With r²SCAN+rVV10, we obtain for Ca2PH (R-3m) a ΔEf of -0.97 eV per atom.

With r²SCAN, we obtain for Na3CoFeO4 (C2) a ΔEf of -1.55 eV per atom.

Calculations on La6PdI10 (I4/mmm) with r²SCAN+rVV10 yield a ΔEf of -1.50 eV per atom.

With r²SCAN, we obtain for LiGaSiO4 (Fdd2) a ΔEf of -2.54 eV per atom.

With PBE, we obtain for TbCoBeSi (Cmcm) a ΔEf of -0.52 eV per atom.

Calculations on Y3In (Pm-3m) with r²SCAN yield a ΔEf of -0.34 eV per atom.

Calculations on LiScZrO4 (P21) with r²SCAN yield a ΔEf of -3.42 eV per atom.

With r²SCAN, we obtain for Ti2TcNi (Fm-3m) a ΔEf of -0.50 eV per atom.

With r²SCAN+rVV10, we obtain for K2PdI6 (I4/mmm) a ΔEf of -0.83 eV per atom.

With r²SCAN, we obtain for europium orthoniobate (EuNbO4) (R-3m) a ΔEf of -3.01 eV per atom.

With r²SCAN+rVV10, we obtain for Ag2CdSe2 (Cmc21) a ΔEf of -0.26 eV per atom.

With r²SCAN, we obtain for Ca2PF (Pnma) a ΔEf of -2.39 eV per atom.

With r²SCAN, we obtain for Sr2ZrReO6 (I4/m) a ΔEf of -2.95 eV per atom.

With r²SCAN+U, we obtain for Na5Fe3O8 (P43212) a ΔEf of -1.65 eV per atom.

Calculations on Co3VO6 (R3) with r²SCAN+U yield a ΔEf of -1.60 eV per atom.

With HSEsol, we obtain for cubic rubidium germanium triiodide a ΔEf of -0.83 eV per atom.

Calculations on CsYZnTe3 (Cmcm) with PBE yield a ΔEf of -1.12 eV per atom.

With r²SCAN, we obtain for BaSrMgIrO6 (F-43m) a ΔEf of -2.31 eV per atom.

With r²SCAN, we obtain for lithium platinate (Li2PtO3) (C2/m) (without spin polarization) a ΔEf of -1.40 eV per atom.

With r²SCAN, we obtain for KVBr3 (P21/c) a ΔEf of -1.58 eV per atom.

Calculations on Cs2V2HF5 (Amm2) with HSE06 yield a ΔEf of -2.65 eV per atom.

Calculations on LuScF6 (Fm-3m) with r²SCAN yield a ΔEf of -4.29 eV per atom.

Calculations on Na2Li3B5O10 (P21/c) with r²SCAN yield a ΔEf of -2.48 eV per atom.

With r²SCAN, we obtain for Ti2PbC MAX phase a ΔEf of -0.68 eV per atom.

Calculations on Ac2AgHg (Fm-3m) with r²SCAN yield a ΔEf of -0.42 eV per atom.

Calculations on Cs2CoO3 (Cmcm) with PBE yield a ΔEf of -1.25 eV per atom.

Calculations on La3NbS6 (R-3c) with r²SCAN+rVV10 yield a ΔEf of -2.09 eV per atom.

With r²SCAN, we obtain for Sm2MoSiO8 (I-4) a ΔEf of -3.15 eV per atom.

With r²SCAN, we obtain for Mn2F5 (C2/c) a ΔEf of -2.87 eV per atom.

Calculations on K2LiFeH6 (Fm-3m) with r²SCAN yield a ΔEf of -0.19 eV per atom.

Calculations on rocksalt europium monotelluride (Fm-3m) with r²SCAN+rVV10 yield a ΔEf of -1.97 eV per atom. As measured, it has a formation enthalpy of -389.9 kJ/mol.

Calculations on BiCrO4 (I41/amd) with r²SCAN yield a ΔEf of -1.68 eV per atom.